Computed values

Crystal; Space group; Case; Functional; Remark; Result
a free-standing (111) film of 5 cation layers cut from monoclinic (P21/c) HfO2; -; with 4 H2O taken up on each face per 49 Å² cell; r2SCAN+rVV10; this method missed its lab check; "surface energy (mean of both faces, relative to the crystal and free H2O at 0 K) -0.2 J/m2; energy change from the bare film (per H2O taken up, negative if favorable) -1.430 eV"
unsupported (110) nanosheet comprising 6 cationic layers of t-Hf₀.₅Zr₀.₅O₂ (P42/nmc); -; indexed on a 3.6 × 3.6 × 5.2 Å cell, Hf and Zr in alternate planes, 1×2 cell, bare, held to its symmetry; PBEsol on r2SCAN+rVV10 geometries; "not checked against measurements; keeps its phase only while its symmetry is held"; "surface energy (mean of both faces) 1.7 J/m2; energy relative to the bulk monoclinic (P21/c) phase 580.1 meV per cation; magnitude of the difference between its faces' vacuum levels 0.00 eV"
free-standing α-Al₂O₃ in the corundum structure (R3̄c, (112̄0) slab, thickness = 6 cation layers); -; orientation given for a 4.8 × 4.8 × 13.0 Å bulk cell, each surface carrying 2 adsorbed H₂O per 36 Å²; PBEsol on r2SCAN+rVV10 geometries; the same calculation in r2SCAN+rVV10 missed its lab check; "surface energy (mean of both faces, relative to the crystal and free H2O at 0 K) 0.4 J/m2; energy change from the bare film (per H2O taken up, negative if favorable) -1.943 eV"
slab model of the monoclinic ZrO₂ (1̄01) surface (P21/c, free-standing, 8 cation layers); -; 5 H₂O adsorbed on each surface per 35 Å² cell; LDA on r2SCAN+rVV10 geometries; the same calculation in r2SCAN+rVV10 missed its lab check; "surface energy (mean of both faces, relative to the crystal and free H2O at 0 K) -1.5 J/m2; energy change from the bare film (per H2O taken up, negative if favorable) -1.340 eV"
free-standing wurtzite (P6_3mc) ZnO(0001) slab with 6 cation layers; -; 2×2 lateral supercell (A = 36 Å²), Cl⁻ anions added on the positive polar face and H⁺ cations on the negative one, 2 per face; LDA on r2SCAN+rVV10 geometries; not checked against measurements; "surface energy (mean of both faces, relative to the crystal and free HCl at 0 K) 0.1 J/m2; energy relative to the bulk wurtzite (P63mc) phase and free HCl at 0 K 26.3 meV per cation"
cubic molybdenum; Im3̄m; (3 3 2̄) facet, stepped surface with (110) terraces, unreconstructed; PBEsol; not checked against measurements; surface energy 3.4 J/m2
free-standing (001)-cut slab of Pbca TiO₂ (brookite) containing 3 layers of metal atoms; -; indexing cell: 9.2 × 5.4 × 5.1 Å, adsorbates: none; r2SCAN on r2SCAN+rVV10 geometries; "not checked against measurements; it may have no barrier to the lower form; only metastable"; "surface energy (mean of both faces) 1.3 J/m2; magnitude of the difference between its faces' vacuum levels 0.00 eV"
cubic nickel monoaluminide; Pm3̄m; (3 1̄ 1) facet, unreconstructed, vicinal to Al-ended (100), third lowest-energy edge termination in PBEsol at midway chemical potentials, whose least coordinated atom is Al with 4 neighbours, with 1 more Al atom per period than the crystal and its terraces would have; LDA on rescaled PBEsol geometries; not checked against measurements; surface energy (chemical potentials midway between the pure elements' limits) 2.8 J/m2